Compound; Symmetry; Case; Functional; Remark; Result
gaseous SiHI2; -; name: diiodosilyl radical; PBE0-D3(BJ)//ωB97X-D3(BJ); not checked against measurements; "VIE 8.20 eV; electron affinity at the fixed neutral geometry 1.80 eV; adiabatic electron affinity (EA_a) 2.67 eV; VDE of the anion 3.16 eV"
reaction Rh(Me-amd)* → Rh(CH3NC(CH3)NCH2)* + H* on Rh(111); -; Me-amd: N,N'-dimethylacetamidinate; optB88-vdW//rev-vdW-DF2; this method puts whole depositions too far uphill; reaction energy with each species adsorbed separately -0.20 eV
4H-SiC; -; Pt_Si, polytype 4H, Si h-site, defect charge -1, spin 2S = 3, no carrier-phonon scattering, N_def = 1×10²⁰ cm⁻³, orientational average; r2SCAN + T-matrix and Boltzmann transport; "this method missed its lab check on dopants that give free carriers; the defect's scattering is probably a little low; leaves out scattering by the defect's spin or reorientation"; "κ_L at 200 K 178 W/m-K; κ_L at 400 K 111 W/m-K; κ_L at 600 K 82.8 W/m-K"
amorphous In-Ga-Zn oxide (In:Ga:Zn = 2:3:1); -; "O atom (bonded to 2 In and 1 Ga; 3.12 Å from the defect) at an O vacancy holding one H (charge -1; as H on metal; the missing O was bonded to 1 In and 2 Ga; nearest metals Ga at 1.8 Å, Ga at 1.8 Å, In at 2.1 Å, Ga at 3.6 Å and Ga at 3.6 Å)"; DFT (r2SCAN); "not checked against measurements; a learned potential made the glass; it may ionize in a larger cell; metals trap two of the electrons, and in HSE06 such forms are almost never as stable as charge +1; without the cell's charged background, about 0.2 eV higher per unit of positive charge; with the core hole its sign may differ"; "O 1s XPS binding energy shift (initial-state approximation) referenced to the mean of all O sites in the defect-free film -0.21 eV; initial-state contribution to the O 1s binding energy shift, referenced to the same atom with no defect present -0.05 eV"
GaF3(01-12) at its fivefold site; -; ligand transfer F* + SiHCl(CH3)2 → Cl* + SiHF(CH3)2, which hands Cl to a top Ga atom (originally bonded to 5 F), 2.01 nm² cell; transition-state theory on r2SCAN+rVV10; this method missed its lab check on barriers; "log10(k/s⁻¹) from the adsorbed state at 150 °C 6.2; log10(k/s⁻¹) from the adsorbed state at 250 °C 7.4; log10(k/s⁻¹) from the adsorbed state at 350 °C 8.1"
the reaction Al(CH3)3* → Al(CH3)2* + CH3* on Al-terminated θ-CuAl2(001) precovered with 4.1 CH3 per nm²; -; 1.46 nm² cell; harmonic transition-state theory on rev-vdW-DF2; "this method missed its lab check on clean surfaces' barriers; the surface itself rearranges; the saddle has no imaginary mode on a rigid slab; may be too fast, as any rise to the separated fragments isn't counted"; "log₁₀ of the forward rate constant k_f (s⁻¹) at 200 °C 8.0; log₁₀ of the forward rate constant k_f (s⁻¹) at 300 °C 8.6; log₁₀ of the forward rate constant k_f (s⁻¹) at 400 °C 9.0"
1,3-dimethylimidazol-2-ylidene adsorbed on hydroxylated monoclinic ZrO2(-111), with 4.5 bridging OH per nm²; -; coverage 0.75 per nm², intact; r2SCAN+rVV10; a bond of the surface opens; "d_min(C_ads-Zr_surf) 2.49 Å; largest Δd(C-N) on adsorption 0.011 Å"
am-InGaZnO₄; -; "O atom (bonded to 3 Ga and 1 Zn; 3.68 Å from the defect) at an O vacancy holding two H (charge 0; as two H on metals; the missing O was bonded to 2 In, 1 Ga and 1 Zn; nearest metals Ga at 2.1 Å, In at 2.2 Å, Zn at 2.3 Å, In at 2.5 Å and Zn at 3.2 Å)"; LAK on r2SCAN geometries; "such values missed their lab check; a learned potential made the glass"; NQCC C_Q for ¹⁷O -3.01 MHz
Cl-atom loss on electron ionization of gaseous ScCl₃(CO) (products: ScCl₂(CO)⁺ + Cl + 2 e⁻); -; -; B2GP-PLYP-D3(BJ)//ωB97X-D3(BJ); not checked against measurements; thermodynamic threshold energy at 0 K 11.94 eV
acid attack by aqueous H₃O⁺ that hydrolyzes the Si-O bond of the Si oxynitride model cluster Si(NHSiH₃)₂(OH)-OSiH₃; -; plus 3 explicit H2O, etchant conc. 1 M, proceeding associatively; B3LYP-D4/C-PCM; this method missed its lab check; rise in G at 25 °C evaluated between the same two points as the ωB97M-V barrier 70.7 kJ mol⁻¹
β-Si3N4; P63/m; interstitial Ti, charge 0, spin 1, about Ci symmetry; PBEsol on HSE06 geometries; this charge is never the stable one; "total nitrogen spin population 0.33 electrons; total silicon spin population 0.17 electrons; total titanium spin population 1.50 electrons"
Er-doped polar orthorhombic HfO₂ (Pca2₁) with Er on 12.5% of cation sites and charge-compensating vacancies on 3.12% of O sites; -; zero stress, single Hf₂₈Er₄O₆₂ SQS cell, homogeneous polarization switching with polar and spacer layers interchanged; r2SCAN+rVV10; -; "mean displacement of the anion sublattice relative to the cation sublattice 0.487 Å; effective charge per anion over the polarisation reversal path -1.96 e"